Simulation summary

Crystal  Case  Functional  Remark  Ta 4f7/2 core-level shift with respect to the substrate line [eV]
θ-TaN(0001), with a full layer of NH in the places of the next N  surface Ta atom (bonded to 6 N; 1.2 Å below the surface's top heavy atom; one of 12 alike)  PBEsol ΔSCF on r²SCAN+rVV10 geometries  its lab check passed, but had no case like this; an idealized termination; the slab is probably too thin, so it may be 0.4 eV off  -1.16